Relaxed structures from a DFT study of the etch step (*O)2SiF2 + HCl(g) → (*O)SiClF2 + *OH (HCl breaking the Si-O back bond; once the site has reacted with 1 HF) on amorphous SiO2 with 1.4 free OH per nm²

They can include metastable forms, forms that only their symmetry keeps from distorting, and reference structures, such as a clean host or a free molecule. Many lattices were held, and may come from another functional. Learned potentials proposed many of the starting structures, and made any amorphous part.

A slab (1 Cl, 2 F, 9 H, 57 O and 29 Si atoms), relaxed in r2SCAN+rVV10 with the first 34 atoms held:
98
Lattice="12.0481 0 0 -0.1842 12.0409 0 0 0 25" pbc="T T F"
H 6.495 8.504 6
H 1.397 2.37 6.221
H 5.891 4.253 6.189
H 11.44 11.547 6.235
O 0.269 11.591 6.618
O 0.771 2.226 6.933
O 8.161 3.645 7.092
H 10.633 4.226 7.212
Si 6.606 3.958 7.436
Si 6.571 8.685 7.449
Si 0.771 0.764 7.654
O 7.192 10.182 7.744
H 2.94 4.14 7.884
Si 9.444 3.98 8.027
O 5.941 2.668 8.148
O 7.549 7.546 8.092
O 5.076 8.57 8.086
O 2.237 0.405 8.21
O 6.488 5.182 8.481
O 9.145 0.083 8.704
O 11.695 0.874 8.784
O 9.067 5.368 8.81
O 3.884 10.753 8.875
O 9.703 2.679 8.951
Si 7.654 6.183 8.968
Si 7.948 10.878 9.001
Si 3.326 0.06 9.347
Si 10.2 1.178 9.301
Si 4.285 9.267 9.312
O 8.806 9.659 9.647
O 2.968 8.441 9.835
O 6.863 11.426 10.101
O 5.329 9.28 10.562
O 2.308 11.819 10.685
Si 3.031 4.291 9.377
O 4.467 1.143 9.637
Si 5.363 2.465 9.625
O 3.036 5.881 9.59
O 4.415 3.705 10.022
O 1.808 3.625 10.22
O 6.698 2.344 10.536
O 7.309 6.415 10.529
Si 2.84 7.061 10.652
O 10.392 1.082 10.882
Si 9.129 9.449 11.266
O 1.406 6.905 11.392
O 9.099 3.205 11.609
O 11.77 3.236 11.743
O 4.088 7.119 11.696
O 10.578 10.011 11.692
Si 7.064 11.536 11.7
Si 7.688 2.45 11.777
Si 1.343 3.358 11.765
O 8.965 7.916 11.77
Si 10.465 2.33 11.919
Si 5.015 8.44 11.948
Si 7.632 7 11.999
O 7.99 10.289 12.076
Si 1.992 0.298 12.154
O 8.161 0.855 12.171
O 1.991 1.937 12.225
O 6.424 7.941 12.534
O 0.308 11.807 12.472
O 5.753 11.823 12.593
O 1.72 4.676 12.683
Si 1.074 6.193 12.822
O 4.22 9.426 12.912
O 6.866 2.997 13.011
Si 11.272 10.711 13.006
O 7.783 5.823 13.091
O 11.54 5.949 13.152
O 2.853 11.735 13.233
O 10.351 1.65 13.357
O 0.064 9.563 13.788
Si 9.122 0.569 13.928
O 1.568 7.283 13.936
O 10.043 11.355 13.895
Si 3.589 10.482 13.953
Si 5.999 12.008 14.252
O 7.585 11.638 14.385
H 11.52 2.173 14.524
Si 7.121 2.615 14.582
Si 10.756 6.047 14.558
Si 1.177 8.731 14.644
Si 7.938 5.405 14.672
F 10.166 7.514 14.687
O 5.968 1.484 14.846
O 8.537 1.869 14.826
O 9.534 5.035 14.753
O 2.506 9.652 14.805
O 4.832 11.06 14.854
O 7.12 4.1 15.222
Cl 0.445 2.613 15.282
H 7.844 7.473 15.527
O 7.472 6.595 15.651
F 11.767 5.837 15.752
O 0.592 8.468 16.119
H 0.601 7.574 16.466

A slab (1 Cl, 2 F, 9 H, 57 O and 29 Si atoms), relaxed in r2SCAN+rVV10 with the first 34 atoms held:
98
Lattice="12.0481 0 0 -0.1842 12.0409 0 0 0 25" pbc="T T F"
H 6.495 8.504 6
H 1.397 2.37 6.221
H 5.891 4.253 6.189
H 11.44 11.547 6.235
O 0.269 11.591 6.618
O 0.771 2.226 6.933
O 8.161 3.645 7.092
H 10.633 4.226 7.212
Si 6.606 3.958 7.436
Si 6.571 8.685 7.449
Si 0.771 0.764 7.654
O 7.192 10.182 7.744
H 2.94 4.14 7.884
Si 9.444 3.98 8.027
O 5.941 2.668 8.148
O 7.549 7.546 8.092
O 5.076 8.57 8.086
O 2.237 0.405 8.21
O 6.488 5.182 8.481
O 9.145 0.083 8.704
O 11.695 0.874 8.784
O 9.067 5.368 8.81
O 3.884 10.753 8.875
O 9.703 2.679 8.951
Si 7.654 6.183 8.968
Si 7.948 10.878 9.001
Si 3.326 0.06 9.347
Si 10.2 1.178 9.301
Si 4.285 9.267 9.312
O 8.806 9.659 9.647
O 2.968 8.441 9.835
O 6.863 11.426 10.101
O 5.329 9.28 10.562
O 2.308 11.819 10.685
Si 3.027 4.284 9.377
O 4.466 1.144 9.641
Si 5.361 2.466 9.62
O 3.002 5.872 9.605
O 4.421 3.711 10.021
O 1.815 3.577 10.199
O 6.715 2.336 10.503
O 7.321 6.401 10.538
Si 2.828 7.063 10.659
O 10.385 1.087 10.884
Si 9.132 9.451 11.266
O 1.403 6.938 11.417
O 9.096 3.214 11.627
O 11.77 3.243 11.714
O 4.094 7.111 11.685
O 10.575 10.025 11.684
Si 7.068 11.534 11.696
Si 7.685 2.453 11.754
Si 1.345 3.359 11.752
O 8.965 7.919 11.77
Si 10.473 2.333 11.928
Si 5.014 8.433 11.943
Si 7.64 7.003 12.002
O 7.993 10.291 12.083
Si 1.995 0.297 12.157
O 8.146 0.863 12.168
O 1.972 1.935 12.247
O 6.421 7.93 12.536
O 0.322 11.785 12.492
O 1.771 4.687 12.627
O 5.76 11.797 12.596
Si 1.097 6.193 12.842
O 4.216 9.415 12.909
O 6.805 3.001 12.955
Si 11.264 10.703 13.013
O 7.773 5.818 13.111
O 11.592 5.926 13.219
O 2.881 11.751 13.225
O 10.334 1.668 13.364
O 0.026 9.525 13.785
Si 9.131 0.612 13.913
Si 3.587 10.478 13.945
O 10.03 11.369 13.885
O 1.587 7.283 13.963
Si 5.993 11.991 14.248
O 7.594 11.705 14.416
Si 7.008 2.621 14.526
F 9.851 6.89 14.53
Si 7.837 5.382 14.669
Si 10.911 5.607 14.677
Si 1.17 8.732 14.657
O 5.903 1.47 14.814
O 8.488 1.979 14.778
O 9.411 4.662 14.776
O 2.484 9.679 14.788
H 9.476 3.679 14.888
O 4.84 11.033 14.854
Cl 11.97 3.773 15.061
O 6.953 4.105 15.176
H 8.037 7.326 15.696
O 7.527 6.512 15.755
F 11.438 6.2 16.08
O 0.677 8.54 16.17
H 0.152 7.761 16.386

A slab (1 Cl, 2 F, 9 H, 57 O and 29 Si atoms), relaxed in r2SCAN+rVV10 with the first 34 atoms held:
98
Lattice="12.0481 0 0 -0.1842 12.0409 0 0 0 25" pbc="T T F"
H 6.495 8.504 6
H 1.397 2.37 6.221
H 5.891 4.253 6.189
H 11.44 11.547 6.235
O 0.269 11.591 6.618
O 0.771 2.226 6.933
O 8.161 3.645 7.092
H 10.633 4.226 7.212
Si 6.606 3.958 7.436
Si 6.571 8.685 7.449
Si 0.771 0.764 7.654
O 7.192 10.182 7.744
H 2.94 4.14 7.884
Si 9.444 3.98 8.027
O 5.941 2.668 8.148
O 7.549 7.546 8.092
O 5.076 8.57 8.086
O 2.237 0.405 8.21
O 6.488 5.182 8.481
O 9.145 0.083 8.704
O 11.695 0.874 8.784
O 9.067 5.368 8.81
O 3.884 10.753 8.875
O 9.703 2.679 8.951
Si 7.654 6.183 8.968
Si 7.948 10.878 9.001
Si 3.326 0.06 9.347
Si 10.2 1.178 9.301
Si 4.285 9.267 9.312
O 8.806 9.659 9.647
O 2.968 8.441 9.835
O 6.863 11.426 10.101
O 5.329 9.28 10.562
O 2.308 11.819 10.685
Si 3.024 4.285 9.379
O 4.466 1.142 9.635
Si 5.362 2.465 9.624
O 3.048 5.879 9.576
O 4.405 3.698 10.024
O 1.797 3.646 10.244
O 6.695 2.354 10.53
O 7.312 6.412 10.534
Si 2.855 7.055 10.637
O 10.399 1.075 10.882
Si 9.126 9.429 11.267
O 1.434 6.912 11.387
O 9.091 3.185 11.612
O 4.113 7.097 11.684
O 10.574 9.997 11.695
Si 7.064 11.517 11.697
Si 7.681 2.431 11.776
O 11.743 3.23 11.776
Si 1.311 3.364 11.78
O 8.961 7.895 11.778
Si 5.014 8.451 11.941
Si 10.446 2.301 11.952
Si 7.627 6.986 12.019
O 7.986 10.267 12.07
Si 1.988 0.293 12.157
O 8.133 0.838 12.155
O 1.952 1.936 12.244
O 6.411 7.944 12.532
O 0.326 11.757 12.502
O 5.745 11.758 12.588
O 1.667 4.684 12.718
Si 1.09 6.236 12.825
O 4.16 9.403 12.883
O 6.851 2.97 13.007
Si 11.259 10.678 13.024
O 7.693 5.816 13.145
H 4.801 5.861 13.134
O 11.537 6.11 13.107
O 2.882 11.765 13.225
O 10.313 1.603 13.372
O 0.025 9.494 13.795
O 5.137 5.316 13.855
O 1.614 7.301 13.945
Si 3.586 10.485 13.935
O 10.04 11.318 13.923
Si 9.121 0.549 13.958
Si 6 11.947 14.242
Si 6.654 5.46 14.401
O 7.588 11.601 14.38
Si 10.759 6.005 14.509
Si 7.043 2.576 14.583
F 9.767 7.206 14.656
Si 1.19 8.741 14.662
O 5.915 1.414 14.815
O 8.466 1.838 14.849
Cl 9.947 4.223 14.795
O 2.483 9.702 14.792
O 4.843 10.989 14.849
O 6.902 4.044 15.236
O 6.914 6.661 15.455
F 11.778 6.126 15.725
O 0.723 8.545 16.186
H 6.505 6.588 16.321
H 0.282 7.731 16.436

A slab (1 Cl, 2 F, 9 H, 57 O and 29 Si atoms), relaxed in r2SCAN+rVV10 with the first 34 atoms held:
98
Lattice="12.0481 0 0 -0.1842 12.0409 0 0 0 25" pbc="T T F"
H 6.495 8.504 6
H 1.397 2.37 6.221
H 5.891 4.253 6.189
H 11.44 11.547 6.235
O 0.269 11.591 6.618
O 0.771 2.226 6.933
O 8.161 3.645 7.092
H 10.633 4.226 7.212
Si 6.606 3.958 7.436
Si 6.571 8.685 7.449
Si 0.771 0.764 7.654
O 7.192 10.182 7.744
H 2.94 4.14 7.884
Si 9.444 3.98 8.027
O 5.941 2.668 8.148
O 7.549 7.546 8.092
O 5.076 8.57 8.086
O 2.237 0.405 8.21
O 6.488 5.182 8.481
O 9.145 0.083 8.704
O 11.695 0.874 8.784
O 9.067 5.368 8.81
O 3.884 10.753 8.875
O 9.703 2.679 8.951
Si 7.654 6.183 8.968
Si 7.948 10.878 9.001
Si 3.326 0.06 9.347
Si 10.2 1.178 9.301
Si 4.285 9.267 9.312
O 8.806 9.659 9.647
O 2.968 8.441 9.835
O 6.863 11.426 10.101
O 5.329 9.28 10.562
O 2.308 11.819 10.685
Si 2.946 4.303 9.368
O 4.471 1.153 9.648
Si 5.323 2.518 9.628
O 2.963 5.892 9.593
O 4.318 3.717 9.995
O 1.72 3.647 10.228
O 7.331 6.419 10.533
O 6.573 2.642 10.639
Si 2.833 7.073 10.658
O 10.483 1.101 10.874
Si 9.117 9.482 11.297
O 1.408 6.948 11.425
O 9.132 3.256 11.537
Si 7.715 2.492 11.743
O 4.082 7.13 11.702
Si 7.095 11.606 11.674
O 8.137 0.924 11.82
Si 1.319 3.363 11.787
O 8.971 7.939 11.793
O 10.539 10.067 11.829
Si 10.429 2.326 11.925
O 11.759 3.225 11.887
Si 5.041 8.436 11.943
Si 7.656 6.989 12.009
O 7.968 10.319 12.083
Si 2.029 0.307 12.164
O 2.008 1.951 12.238
O 6.431 7.91 12.539
O 0.361 11.804 12.542
O 5.813 11.897 12.625
O 1.715 4.688 12.706
Si 1.107 6.219 12.844
O 4.287 9.443 12.923
O 7.801 5.789 13.088
Si 11.34 10.709 13.112
O 7.172 2.891 13.179
O 11.577 6.053 13.204
O 2.924 11.765 13.231
O 10.205 1.635 13.349
O 0.175 9.524 13.799
O 1.696 7.274 13.971
Si 3.69 10.525 13.95
Si 9.333 0.569 14.247
O 10.265 11.381 14.185
Si 6.29 0.021 14.256
O 7.725 11.723 14.296
Si 10.81 6.178 14.616
H 3.436 6.581 14.643
Si 7.974 5.439 14.686
Si 1.305 8.747 14.678
Si 7.361 2.568 14.758
O 9.582 5.19 14.819
F 10.329 7.665 14.804
O 2.617 9.688 14.82
O 4.939 11.098 14.853
O 6.147 1.481 14.983
Cl 4.385 5.834 15.106
O 8.733 1.794 15.231
O 7.283 4.087 15.318
O 7.554 6.701 15.592
H 6.619 6.929 15.646
F 11.849 5.884 15.78
O 0.835 8.486 16.192
H 0.474 7.631 16.438

A slab (1 Cl, 2 F, 9 H, 57 O and 29 Si atoms), relaxed in r2SCAN+rVV10 with the first 34 atoms held:
98
Lattice="12.0481 0 0 -0.1842 12.0409 0 0 0 25" pbc="T T F"
H 6.495 8.504 6
H 1.397 2.37 6.221
H 5.891 4.253 6.189
H 11.44 11.547 6.235
O 0.269 11.591 6.618
O 0.771 2.226 6.933
O 8.161 3.645 7.092
H 10.633 4.226 7.212
Si 6.606 3.958 7.436
Si 6.571 8.685 7.449
Si 0.771 0.764 7.654
O 7.192 10.182 7.744
H 2.94 4.14 7.884
Si 9.444 3.98 8.027
O 5.941 2.668 8.148
O 7.549 7.546 8.092
O 5.076 8.57 8.086
O 2.237 0.405 8.21
O 6.488 5.182 8.481
O 9.145 0.083 8.704
O 11.695 0.874 8.784
O 9.067 5.368 8.81
O 3.884 10.753 8.875
O 9.703 2.679 8.951
Si 7.654 6.183 8.968
Si 7.948 10.878 9.001
Si 3.326 0.06 9.347
Si 10.2 1.178 9.301
Si 4.285 9.267 9.312
O 8.806 9.659 9.647
O 2.968 8.441 9.835
O 6.863 11.426 10.101
O 5.329 9.28 10.562
O 2.308 11.819 10.685
Si 3.027 4.292 9.376
O 4.467 1.144 9.638
Si 5.36 2.469 9.624
O 3.038 5.883 9.586
O 4.409 3.706 10.021
O 1.805 3.63 10.227
O 6.687 2.37 10.546
O 7.308 6.415 10.529
Si 2.843 7.06 10.651
O 10.396 1.074 10.88
Si 9.131 9.453 11.267
O 1.41 6.894 11.391
O 9.107 3.204 11.602
O 11.764 3.227 11.748
O 4.089 7.12 11.696
O 10.579 10.011 11.701
Si 7.068 11.543 11.698
Si 7.694 2.451 11.774
Si 1.332 3.353 11.766
O 8.965 7.918 11.77
Si 10.462 2.314 11.932
Si 5.017 8.441 11.947
Si 7.633 7.003 11.997
O 8.149 0.86 12.148
O 7.992 10.293 12.076
Si 1.994 0.295 12.156
O 1.982 1.936 12.24
O 6.424 7.941 12.536
O 0.316 11.796 12.482
O 5.758 11.817 12.599
O 1.699 4.664 12.704
Si 1.071 6.192 12.822
O 4.224 9.428 12.912
O 6.899 2.999 13.028
Si 11.279 10.702 13.018
O 7.783 5.828 13.093
O 11.529 5.964 13.14
O 2.863 11.741 13.235
O 10.334 1.634 13.359
O 0.074 9.546 13.788
O 1.57 7.275 13.937
O 10.061 11.336 13.925
Si 9.16 0.567 13.957
Si 3.599 10.486 13.954
Si 6.014 12.008 14.253
O 7.604 11.651 14.384
Si 10.747 6.066 14.544
Si 7.141 2.613 14.597
Si 1.192 8.726 14.65
Si 7.934 5.411 14.673
F 10.155 7.529 14.683
O 9.534 5.043 14.755
O 2.516 9.655 14.804
O 5.987 1.482 14.852
O 8.56 1.87 14.876
O 4.844 11.062 14.857
O 7.135 4.099 15.237
H 7.791 7.49 15.499
H 10.396 2.684 15.642
F 11.769 5.856 15.731
O 7.468 6.599 15.653
O 0.636 8.467 16.135
Cl 11.516 2.589 16.272
H 0.533 7.562 16.44

A slab (1 Cl, 2 F, 9 H, 57 O and 29 Si atoms), relaxed in r2SCAN+rVV10 with the first 34 atoms held:
98
Lattice="12.0481 0 0 -0.1842 12.0409 0 0 0 25" pbc="T T F"
H 6.495 8.504 6
H 1.397 2.37 6.221
H 5.891 4.253 6.189
H 11.44 11.547 6.235
O 0.269 11.591 6.618
O 0.771 2.226 6.933
O 8.161 3.645 7.092
H 10.633 4.226 7.212
Si 6.606 3.958 7.436
Si 6.571 8.685 7.449
Si 0.771 0.764 7.654
O 7.192 10.182 7.744
H 2.94 4.14 7.884
Si 9.444 3.98 8.027
O 5.941 2.668 8.148
O 7.549 7.546 8.092
O 5.076 8.57 8.086
O 2.237 0.405 8.21
O 6.488 5.182 8.481
O 9.145 0.083 8.704
O 11.695 0.874 8.784
O 9.067 5.368 8.81
O 3.884 10.753 8.875
O 9.703 2.679 8.951
Si 7.654 6.183 8.968
Si 7.948 10.878 9.001
Si 3.326 0.06 9.347
Si 10.2 1.178 9.301
Si 4.285 9.267 9.312
O 8.806 9.659 9.647
O 2.968 8.441 9.835
O 6.863 11.426 10.101
O 5.329 9.28 10.562
O 2.308 11.819 10.685
Si 3.03 4.291 9.378
O 4.468 1.142 9.637
Si 5.363 2.465 9.625
O 3.034 5.881 9.596
O 4.415 3.704 10.022
O 1.808 3.621 10.219
O 6.698 2.344 10.536
O 7.307 6.414 10.529
Si 2.837 7.062 10.655
O 10.391 1.08 10.882
Si 9.129 9.449 11.266
O 1.403 6.911 11.397
O 9.1 3.205 11.609
O 11.769 3.237 11.739
O 4.085 7.121 11.699
O 10.578 10.012 11.693
Si 7.064 11.537 11.7
Si 7.688 2.451 11.777
Si 1.341 3.359 11.764
O 8.964 7.916 11.768
Si 10.465 2.329 11.918
Si 5.015 8.441 11.948
Si 7.631 7.001 11.998
O 7.99 10.29 12.076
Si 1.992 0.299 12.154
O 8.161 0.855 12.172
O 1.987 1.938 12.229
O 6.422 7.94 12.534
O 0.309 11.805 12.474
O 5.754 11.825 12.593
O 1.719 4.679 12.678
Si 1.071 6.195 12.825
O 4.222 9.43 12.911
O 6.868 3 13.011
Si 11.273 10.709 13.008
O 7.783 5.824 13.09
O 11.537 5.943 13.158
O 2.856 11.741 13.232
O 10.352 1.649 13.357
O 0.064 9.559 13.789
Si 9.123 0.569 13.928
O 1.559 7.283 13.942
O 10.045 11.355 13.897
Si 3.59 10.486 13.952
Si 6 12.009 14.252
O 7.586 11.638 14.385
H 11.458 2.267 14.546
Si 7.122 2.617 14.582
Si 10.743 6.063 14.554
Si 7.931 5.41 14.672
F 10.146 7.53 14.654
Si 1.18 8.735 14.651
O 5.969 1.485 14.845
O 8.538 1.87 14.825
O 9.528 5.046 14.763
O 2.507 9.658 14.802
O 4.833 11.062 14.855
O 7.119 4.101 15.223
Cl 0.366 2.774 15.282
H 7.792 7.487 15.502
O 7.454 6.599 15.646
F 11.741 5.9 15.768
O 0.627 8.487 16.14
H 0.491 7.585 16.439

A slab (1 Cl, 2 F, 9 H, 57 O and 29 Si atoms), relaxed in r2SCAN+rVV10 with the first 34 atoms held:
98
Lattice="12.0481 0 0 -0.1842 12.0409 0 0 0 25" pbc="T T F"
H 6.495 8.504 6
H 1.397 2.37 6.221
H 5.891 4.253 6.189
H 11.44 11.547 6.235
O 0.269 11.591 6.618
O 0.771 2.226 6.933
O 8.161 3.645 7.092
H 10.633 4.226 7.212
Si 6.606 3.958 7.436
Si 6.571 8.685 7.449
Si 0.771 0.764 7.654
O 7.192 10.182 7.744
H 2.94 4.14 7.884
Si 9.444 3.98 8.027
O 5.941 2.668 8.148
O 7.549 7.546 8.092
O 5.076 8.57 8.086
O 2.237 0.405 8.21
O 6.488 5.182 8.481
O 9.145 0.083 8.704
O 11.695 0.874 8.784
O 9.067 5.368 8.81
O 3.884 10.753 8.875
O 9.703 2.679 8.951
Si 7.654 6.183 8.968
Si 7.948 10.878 9.001
Si 3.326 0.06 9.347
Si 10.2 1.178 9.301
Si 4.285 9.267 9.312
O 8.806 9.659 9.647
O 2.968 8.441 9.835
O 6.863 11.426 10.101
O 5.329 9.28 10.562
O 2.308 11.819 10.685
Si 3.038 4.288 9.376
O 4.467 1.138 9.634
Si 5.36 2.459 9.621
O 3.082 5.88 9.56
O 4.417 3.696 10.026
O 1.816 3.644 10.235
O 6.695 2.328 10.521
O 7.339 6.414 10.541
Si 2.888 7.049 10.632
O 10.341 1.049 10.883
Si 9.115 9.462 11.265
O 1.465 6.927 11.354
O 9.07 3.193 11.615
O 11.727 3.172 11.654
O 4.147 7.092 11.663
O 10.556 10.036 11.681
Si 7.039 11.531 11.703
Si 7.659 2.448 11.778
Si 1.28 3.351 11.751
O 8.999 7.918 11.792
Si 10.426 2.297 11.931
Si 5.039 8.426 11.941
Si 7.668 6.981 12.015
O 7.959 10.272 12.076
Si 1.969 0.294 12.151
O 8.113 0.852 12.184
O 1.949 1.937 12.242
H 10.796 6.82 12.456
O 0.292 11.789 12.487
O 11.343 6.047 12.645
O 6.448 7.92 12.552
O 5.718 11.793 12.588
O 1.532 4.676 12.698
Si 0.903 6.208 12.704
O 4.232 9.386 12.922
O 6.804 3.014 12.983
Si 11.223 10.725 13.017
O 7.86 5.826 13.132
O 2.826 11.708 13.225
O 10.311 1.637 13.366
O -0.051 9.533 13.801
Si 9.089 0.597 13.932
O 1.335 7.215 13.915
Si 3.545 10.438 13.938
O 9.987 11.351 13.9
Si 5.951 11.998 14.248
O 7.543 11.66 14.4
Si 7.041 2.632 14.556
Si 1.072 8.678 14.63
Si 7.706 5.522 14.744
O 2.431 9.579 14.727
O 5.899 1.483 14.814
O 8.47 1.913 14.806
F 11.342 3.981 14.847
O 4.781 11.038 14.848
H 6.64 7.478 14.941
O 7.007 4.111 15.208
O 9.233 5.467 15.291
O 6.861 6.694 15.451
Si 10.499 4.747 15.927
O 0.593 8.452 16.146
H 0.179 7.614 16.375
F 11.456 5.877 16.492
Cl 10.039 3.511 17.434

A slab (1 Cl, 2 F, 9 H, 57 O and 29 Si atoms), relaxed in r2SCAN+rVV10 with the first 34 atoms held:
98
Lattice="12.0481 0 0 -0.1842 12.0409 0 0 0 25" pbc="T T F"
H 6.495 8.504 6
H 1.397 2.37 6.221
H 5.891 4.253 6.189
H 11.44 11.547 6.235
O 0.269 11.591 6.618
O 0.771 2.226 6.933
O 8.161 3.645 7.092
H 10.633 4.226 7.212
Si 6.606 3.958 7.436
Si 6.571 8.685 7.449
Si 0.771 0.764 7.654
O 7.192 10.182 7.744
H 2.94 4.14 7.884
Si 9.444 3.98 8.027
O 5.941 2.668 8.148
O 7.549 7.546 8.092
O 5.076 8.57 8.086
O 2.237 0.405 8.21
O 6.488 5.182 8.481
O 9.145 0.083 8.704
O 11.695 0.874 8.784
O 9.067 5.368 8.81
O 3.884 10.753 8.875
O 9.703 2.679 8.951
Si 7.654 6.183 8.968
Si 7.948 10.878 9.001
Si 3.326 0.06 9.347
Si 10.2 1.178 9.301
Si 4.285 9.267 9.312
O 8.806 9.659 9.647
O 2.968 8.441 9.835
O 6.863 11.426 10.101
O 5.329 9.28 10.562
O 2.308 11.819 10.685
Si 3.038 4.289 9.375
O 4.465 1.14 9.633
Si 5.359 2.46 9.62
O 3.08 5.882 9.553
O 4.417 3.698 10.025
O 1.816 3.648 10.236
O 6.692 2.324 10.52
O 7.346 6.405 10.549
Si 2.885 7.047 10.629
O 10.34 1.05 10.884
Si 9.116 9.456 11.266
O 1.466 6.922 11.356
O 9.066 3.197 11.599
O 11.725 3.176 11.65
O 4.148 7.087 11.656
O 10.558 10.029 11.684
Si 7.043 11.529 11.702
Si 7.657 2.452 11.774
Si 1.278 3.353 11.75
O 8.996 7.913 11.798
Si 10.42 2.305 11.926
Si 5.031 8.425 11.932
Si 7.664 6.979 12.026
O 7.964 10.272 12.076
Si 1.971 0.294 12.151
O 8.112 0.856 12.187
O 1.945 1.938 12.241
H 10.78 6.806 12.497
O 6.442 7.93 12.542
O 0.296 11.784 12.487
O 11.338 6.031 12.634
O 5.719 11.781 12.584
O 1.524 4.674 12.705
Si 0.895 6.209 12.706
O 4.228 9.378 12.92
O 6.804 3.021 12.979
Si 11.222 10.726 13.017
O 7.826 5.847 13.18
O 2.834 11.711 13.222
O 10.303 1.664 13.37
O -0.064 9.537 13.817
Si 9.083 0.613 13.929
O 1.313 7.224 13.915
Si 3.547 10.438 13.934
O 9.987 11.372 13.888
Si 5.952 11.987 14.243
O 7.545 11.657 14.395
Si 7.025 2.625 14.552
H 5.992 7.346 14.59
Si 1.072 8.687 14.637
Si 7.348 5.597 14.745
O 2.433 9.581 14.716
O 5.887 1.471 14.796
O 8.453 1.912 14.811
O 4.786 11.024 14.844
O 6.087 6.538 15.105
O 6.94 4.09 15.217
O 8.644 5.962 15.663
Cl 8.972 8.93 15.681
O 0.659 8.485 16.173
H 0.025 7.814 16.439
Si 9.083 7.157 16.62
F 10.583 6.889 17.047
F 8.244 7.201 17.942

A slab (1 Cl, 2 F, 9 H, 57 O and 29 Si atoms), relaxed in r2SCAN+rVV10 with the first 34 atoms held:
98
Lattice="12.0481 0 0 -0.1842 12.0409 0 0 0 25" pbc="T T F"
H 6.495 8.504 6
H 1.397 2.37 6.221
H 5.891 4.253 6.189
H 11.44 11.547 6.236
O 0.269 11.59 6.618
O 0.771 2.226 6.933
O 8.161 3.645 7.092
H 10.634 4.226 7.212
Si 6.606 3.958 7.436
Si 6.571 8.685 7.449
Si 0.771 0.764 7.654
O 7.192 10.182 7.744
H 2.94 4.14 7.884
Si 9.444 3.98 8.027
O 5.941 2.668 8.148
O 7.549 7.546 8.092
O 5.076 8.57 8.086
O 2.237 0.405 8.21
O 6.488 5.182 8.481
O 9.145 0.083 8.704
O 11.695 0.874 8.784
O 9.067 5.368 8.81
O 3.884 10.753 8.875
O 9.703 2.679 8.951
Si 7.654 6.183 8.968
Si 7.948 10.878 9
Si 3.326 0.06 9.346
Si 10.2 1.178 9.301
Si 4.285 9.267 9.312
O 8.806 9.659 9.647
O 2.968 8.441 9.835
O 6.863 11.426 10.101
O 5.329 9.28 10.562
O 2.308 11.819 10.685
Si 2.955 4.296 9.368
O 4.474 1.146 9.643
Si 5.324 2.507 9.624
O 3.002 5.885 9.582
O 4.324 3.705 10.004
O 1.723 3.64 10.221
O 7.343 6.396 10.543
O 6.586 2.601 10.62
Si 2.859 7.062 10.652
O 10.45 1.079 10.877
Si 9.108 9.486 11.287
O 1.448 6.944 11.404
O 9.114 3.237 11.549
O 4.131 7.104 11.687
O 8.991 7.935 11.746
Si 7.069 11.586 11.684
Si 7.691 2.484 11.759
O 11.724 3.229 11.844
Si 1.3 3.354 11.777
O 10.513 10.106 11.793
O 8.107 0.911 11.904
Si 10.412 2.301 11.93
Si 5.054 8.439 11.942
Si 7.696 6.991 12.007
O 7.944 10.298 12.083
Si 1.999 0.287 12.164
O 1.968 1.934 12.233
H 10.994 5.359 12.498
O 6.446 7.898 12.536
O 0.327 11.796 12.541
O 5.772 11.858 12.618
O 1.652 4.678 12.692
Si 0.993 6.209 12.789
O 11.437 6.096 12.931
O 4.277 9.411 12.932
O 7.855 5.831 13.145
Si 11.285 10.716 13.104
O 7.101 2.948 13.156
O 2.873 11.715 13.234
H 4.975 5.869 13.343
O 10.203 1.635 13.362
O 0.052 9.507 13.807
O 1.481 7.227 13.961
Si 3.62 10.466 13.962
O 5.355 5.376 14.078
Si 9.262 0.57 14.218
O 10.191 11.381 14.162
O 7.662 11.701 14.324
Si 6.041 12.039 14.256
Si 6.914 5.478 14.467
F 8.888 8.461 14.616
Si 7.288 2.59 14.736
Si 1.178 8.689 14.661
O 2.527 9.601 14.781
O 6.084 1.482 14.936
O 4.867 11.077 14.853
O 8.662 1.813 15.177
O 7.245 4.105 15.319
O 7.205 6.683 15.526
Si 8.188 7.876 15.901
O 0.694 8.476 16.183
H 11.9 8.038 16.342
F 7.38 9.039 16.572
Cl 9.638 7.27 17.172
